isolated Sb(ads) at step B (triangular microfacet) of Au(111) / r2SCAN+rVV10 / energy change for attachment to the step from the lower terrace, relative to the terrace site: -0.498 eV
isolated In adatom on Al(111) at an A step (square microfacet) / RPBE / energy change for attachment to the step from the lower terrace, relative to the terrace site: -0.416 eV